First-principles data

At the AM05 level, cubic Laves phase ScAl2 shows a density of states N(E) averaged over approximately E_F ± 0.4 eV of 0.553 states/eV per atom. At the r2SCAN meta-GGA level, a neutral As-on-Al antisite (site 2 of 7) in Al7P4As3 (space group Cm) (42-atom cell, from the pure elements) shows an energy of formation of 2.98 eV. According to DFT-LDA, a neutral chlorine-site vacancy (V_{Cl}) (site 1 of 3) in TlMo2O2Cl7 (space group #59) (vs. pure elements, 24 atoms/cell) (remark: doubtful: it includes the strain energy of another functional's geometry) has an energy of formation of 2.34 eV. According to DFT-LDA, a tin atom occupying a titanium lattice site (Sn_{Ti}) in Ti2Ag (space group #139) (sublattice concentration 1/18) has a density of states N(E) averaged over approximately E_F ± 0.4 eV of 0.843 states/eV per atom. According to r2SCAN meta-GGA, the (001) surface of V10Mo (space group C2/m) (11.2 Å film) has a work function of 3.90 eV. At the DFT (PBEsol) level, the (100) surface of NbRu5 (space group Cmmm) (7.6 Å film) shows an E_surf of 3.29 J m⁻². At the optB86b-vdW level, Zr8Ge2C3N3 (space group #164) shows a density of states N(E) averaged over approximately E_F ± 0.4 eV of 0.308 states/eV per atom. At the r2SCAN meta-GGA level, V4Ru4Ni5(100) surface (space group #87) (slab thickness = 4.6 Å) shows a work function of 4.27 eV. According to HSE06 hybrid DFT, a two-dimensional (2D) nanosheet of Pt3NiO8 (space group #166) (N = 2 layers) has an ionization energy of 8.46 eV. According to r2SCAN meta-GGA, the (100) surface of MgLaCu2Al (space group I-4m2) (4.1 Å film) has a work function of 3.01 eV. According to DFT (PBEsol), Ir substituting for Cu in chalcopyrite CuAlSe2 (space group I-42d) (1 in 10) has a net magnetic moment of the simulation cell (spin only) of 2 μB and a largest local magnetic moment (spin contribution) of 0.875 μB. According to DFT (PBEsol), a lithium atom occupying a zinc lattice site (Li_{Zn}) in Gd2ZnO4 (space group #12) (sublattice concentration 1/4) has a unit-cell parameter a of 13.36 Å, a unit cell dimension b of 3.595 Å, a c of 9.737 Å, an average bond length at the dopant site (2 nearest neighbors) of 1.874 Å and an atomic volume change ΔΩ/Ω_0 of -0.803 %. At the DFT (PBEsol) level, a neutral oxygen-site vacancy (V_{O}) (next to 2 Bi) in Ba4ScBi3O12 (space group #229) (40-atom supercell) shows a density of states N(E) averaged over approximately E_F ± 0.4 eV of 0.085 states/eV per atom. According to HSE06 hybrid DFT, Sr2Pt3Sn (space group #166) has a density of states N(E) averaged over approximately E_F ± 0.4 eV of 0.368 states/eV per atom. According to r2SCAN meta-GGA, Mg2ZrPt9 (space group #123) has a density of states N(E) averaged over approximately E_F ± 0.4 eV of 0.666 states/eV per atom. According to r2SCAN meta-GGA, Cd substituting for Ga in Sr3Ga3Si2SbO14 (space group P321) (1 in 6) has a calculated largest gap near E_F of 3.523 eV and a calculated highest occupied to lowest unoccupied eigenvalue gap of 0.374 eV. At the DFT (PBEsol) level, Ba2Zn2O2SeTe (space group #156) shows a m_h* (harmonic average over directions) of 0.322 m0, a G_VRH of 23.93 GPa, a Hill Young's modulus E_H of 62.19 GPa, an elastic constant C11 of 92.82 GPa and an elastic constant C12 of 47.79 GPa. At the r2SCAN meta-GGA level, a neutral silver self-interstitial (Ag_{i}) in γ-Ag9In4 (52-atom supercell) shows a maximum change in position of a host atom of 0.610 Å. According to N12, a neutral mercury self-interstitial (Hg_{i}) in ordered Mg0.4Hg0.2Zn0.4Te (space group #44) (vs. pure elements, 30 atoms/cell) (remark: doubtful: it includes the strain energy of another functional's geometry) has an energy of formation of 1.08 eV. At the HSE06 hybrid DFT level, a neutral potassium-site vacancy (V_{K}) in CsKNiC4N4 (space group #15) (44-atom supercell) (remark: doubtful: the run may have ended in a false, metastable or unconverged electronic or spin state) shows a calculated largest gap near E_F of 2.034 eV and a largest local magnetic moment (spin contribution) of 0.444 μB. According to vdW-DF2, a gallium atom occupying a lead lattice site (Ga_{Pb}) in CaPb4S5 (space group #87) (sublattice concentration 1/12) has a calculated highest occupied to lowest unoccupied eigenvalue gap of 0.000 eV. At the HSEsol level, ordered Si0.5Ge0.5C (space group #8) (remark: doubtful: it includes the strain energy of another functional's geometry) shows an E_mix (ref. SiC and GeC, both P63mc) of 5.494 meV atom⁻¹. At the r2SCAN+SOC level, Au3Sn2Ge2(001) surface (space group #12) (slab thickness = 12.5 Å) (remark: doubtful: it includes the strain energy of another functional's geometry) shows an E_surf of 0.81 J m⁻². According to r2SCAN meta-GGA, Au substituting for Ir (site 1 of 3) in Y2Ir4NiGa3 (space group C222) (1 in 12) has a substitution energy E_sub of 0.12 eV.